Calculated properties

Crystal & Space group & Case & Method & Remark & Result \\
\hline
rhombohedral perovskite lanthanum aluminum oxide & - & calcium-on-lanthanum substitution paired with the oxygen vacancy, ground-state configuration in each charge state & r2SCAN & rough, as the host's stress is far from linear; the supercell may bias an open shell's anisotropy; not checked against measurements & rate of change of formation energy with (001) in-plane biaxial tensile strain at charge 0 61 meV/%; strain derivative of the defect formation energy for uniaxial stress along [100] (tensile strain positive), charge state 0, minimum over defect orientations -7 meV/%; dE_f/dε for uniaxial stress ∥ [100] (ε > 0 in tension, q = 0, max. over orientations) 24 meV/% \\
β-Si3N4(0001) with 6.0 NH2 and 6.0 NH per nm² & - & C atom (in C5H5Ni; bonded to H, 2 C and Ni; one of 2 alike) of the adsorbed product of the step N-H* + NiCp2 → N-Ni(C5H5)* + CpH, coverage 0.67 per nm² & PBEsol ΔSCF on r²SCAN+rVV10 geometries & not checked against measurements; the product may have lower forms & shift in C 1s core ionisation energy relative to carbon attached to 4 H in CH$_4$ gas -3.28 eV \\
gaseous COCl2 & - & name: carbonyl chloride & binary-encounter-Bethe (BEB) theory on G0W0 levels//ωB97X-D3(BJ) & not checked against measurements & total electron-impact ionization cross section at 12 eV 0.00208 Å²; total electron-impact ionization cross section at 15 eV 0.801 Å²; total electron-impact ionization cross section at 20 eV 2.72 Å²; total electron-impact ionization cross section at 30 eV 5.79 Å²; total electron-impact ionization cross section at 50 eV 8.55 Å²; total electron-impact ionization cross section at 70 eV 9.25 Å² \\
clean Si(001)-2×1 & - & band of the symmetric N-H stretch of NH2 bonded to Ge (one mode per cell) at the reacting site after the step NH3(g) → NH2* + H* (at neighbouring atoms of two dimers in one row (bare Ge and bare Ge)), 2.4 nm² cell & r²SCAN+rVV10 & not checked against measurements; the product may have lower forms & absolute IR intensity A per cell (E-field perpendicular to the surface) 2.3 km/mol \\
gas-phase proton-transfer reaction NbClF$_4$ + HCl → NbCl$_2$F$_3$ + HF & - & - & transition-state theory with Eckart tunneling on ωB97M-V//ωB97X-D3(BJ) & this method missed its lab check on rates & log10 of the high-pressure-limit rate constant (cm³ molecule⁻¹ s⁻¹) at 100 °C -17.9; log10 of the high-pressure-limit rate constant (cm³ molecule⁻¹ s⁻¹) at 200 °C -16.9; log10 of the high-pressure-limit rate constant (cm³ molecule⁻¹ s⁻¹) at 300 °C -16.3; log10 of the high-pressure-limit rate constant (cm³ molecule⁻¹ s⁻¹) at 400 °C -15.8 \\
amorphous In-Ga oxide (In:Ga = 1:2) & - & O atom (neighbours Ga at 1.85 Å (which has 5 O), Ga at 1.91 Å (3 O), In at 2.12 Å (6 O); 2.61 Å from the defect) at an O vacancy holding one H (charge -1; as H on metal; the missing O was bonded to 2 Ga; nearest metals Ga at 1.4 Å, Ga at 1.7 Å, Ga at 2.6 Å, In at 2.9 Å and In at 3.5 Å) & r2SCAN & such values missed their lab check; a learned potential made the glass; metals trap two of the electrons, and in HSE06 such forms are almost never as stable as charge +1 & ¹⁷O quadrupolar coupling constant C_Q 4.85 MHz; electric field gradient asymmetry parameter 0.38 \\
antiparallel bilayer of GaSe-type AlSe on PtSe2 in AbC CbbC stacking & - & stacking listed bottom to top, anions in uppercase, layers strained to a common in-plane lattice constant & optB86b-vdW & not checked against measurements & electrostatic potential offset between vacuum plateaus (top minus bottom) 111.9 mV \\
hafnium zirconate & Pc & nitrogen-on-oxygen substitution, O site, 2 Hf + 2 Zr neighbours at a mean 2.19 Å, net moment 1 μB at charge +4 and 0 μB at charge +3 & DD-r²SCAN & it has rearranged away from the named sites; one charge is never the lowest (negative U); such values missed their lab check & relaxation energy in charge state +4, from the equilibrium geometry of charge state +3 1.42 eV; Huang–Rhys factor in charge state +4, starting from the geometry of charge state +3 39; ħω_eff, charge state q = +4, along the +4/+3 configuration coordinate 32 meV; relaxation energy in charge state +3, from the equilibrium geometry of charge state +4 1.53 eV; Huang–Rhys factor in charge state +3, starting from the geometry of charge state +4 40; ħω_eff, charge state q = +3, along the +4/+3 configuration coordinate 34 meV \\
Ta(110) + 0.8 F nm⁻² (terrace) & - & etch step *TaF4 + *F → TaF5(g) (the Ta is an adatom, and takes F from the terrace), 1.23 nm^2 surface supercell & RPBE//r²SCAN+rVV10 & not checked against measurements & reaction energy to the adsorbed product in its most stable configuration found 1.49 eV \\
gas-phase silylation reaction ZrF$_4$ + SiH$_2$Cl$_2$ → Zr(SiHCl$_2$)F$_3$ + HF & - & - & transition-state theory with Eckart tunneling on PW6B95-D3(BJ)//ωB97X-D3(BJ) & not checked against measurements & log10 of the high-pressure-limit rate constant (cm³ molecule⁻¹ s⁻¹) at 100 °C -41.7; log10 of the high-pressure-limit rate constant (cm³ molecule⁻¹ s⁻¹) at 200 °C -35.8; log10 of the high-pressure-limit rate constant (cm³ molecule⁻¹ s⁻¹) at 300 °C -31.9; log10 of the high-pressure-limit rate constant (cm³ molecule⁻¹ s⁻¹) at 400 °C -29.2 \\
(10-10) surface of GaN with one NH$_2$ group bonded to each outermost gallium and one hydrogen atom to each outermost nitrogen & - & band of the antisymmetric Hf-Cl stretch of Cl bonded to Hf (mixed with the skeletal bend at Ga bonded to four N; one mode per cell) at the reacting site after the step N-H* + HfCl4 → N-HfCl3* + HCl, supercell cross-section 1.0 nm² & rev-vdW-DF2 & not checked against measurements; the product may have lower forms; less sure, as it couples to atoms that were held & absolute IR intensity A per cell (E-field perpendicular to the surface) 0.1 km/mol \\
amorphous In-Ga-O with In:Ga = 2:1 & - & O atom (bonded to 3 In and 1 Ga at 1.90 to 2.39 Å), non-defective cell, melt-quench realization 8 & LAK on r²SCAN geometries & such values missed their lab check; a learned potential made the glass & ¹⁷O quadrupolar coupling constant C_Q -3.33 MHz \\
sapphire (aluminium oxide) & - & carbon-on-oxygen substitution paired with a nitrogen-on-oxygen substitution, ground-state configuration in each charge state & HSE06 & the spin is unsure; the supercell may bias an open shell's anisotropy; not checked against measurements & defect level E(+1/0) − E$_v$, hydrostatic strain with ΔV/V₀ = -1.5% 3.503 eV; defect level E(+1/0) − E$_v$, hydrostatic strain with ΔV/V₀ = +1.5% 3.524 eV; Fermi level above E$_V$ at which the stable charge state changes between +1 and 0, with -2% biaxial strain in the (001) plane 3.422 eV; Fermi level above E$_V$ at which the stable charge state changes between +1 and 0, with +2% biaxial strain in the (001) plane 3.400 eV; (+1/0) charge transition level above the VBM at -1% strain under uniaxial stress along [100], most favorable defect orientation 3.501 eV; (+1/0) charge transition level above the VBM at +1% strain under uniaxial stress along [100], most favorable defect orientation 3.494 eV \\
amorphous Ga-Zn-O with Ga:Zn = 5:1 & - & Ga atom (bonded to 4 O; 3.94 Å from the defect) (the lower in shift of 2 such) at an O vacancy (charge +2; the missing O was bonded to 3 Ga; nearest metals Ga at 2.1 Å, Ga at 2.6 Å, Ga at 2.7 Å, Ga at 2.9 Å and Ga at 3.8 Å) & r2SCAN & not checked against measurements; a learned potential made the glass; includes a lasting rearrangement of the glass; without the cell's charged background, about 0.2 eV higher per unit of positive charge; with the core hole its sign may differ & Ga 1s binding energy shift without final-state effects, relative to the Ga average in the defect-free film 0.43 eV; initial-state Ga 1s core-level binding energy shift relative to the same atom in the defect-free structure 0.36 eV \\
zinc blende BeO with Zn on 16.7% of the cation sites & - & stress-free, one quasi-random Be40Zn8O48 cell & PBEsol & not checked against measurements & total energy difference with respect to the wurtzite phase 6.4 meV per formula unit \\
Nb-doped β-Ga$_2$O$_3$ (C2/m, 1.67% of Ga sites substituted, 6.3×10²⁰ cm⁻³) & - & ordered array of neutral impurities, 6 nearest-neighbor O, pure host's r2SCAN lattice, local symmetry C$_s$, spin-orbit coupling neglected & LAK on r²SCAN geometries & the same calculation in HSE06 missed its lab check; dopant states pin the Fermi level, so the carrier count is an estimate & E$_F$ − E$_V$ 3.979 eV; increase in the optical gap ΔE$_g$,opt 0.737 eV; electron optical mass 0.396 m_0; unscreened Drude plasma energy 1.28 eV \\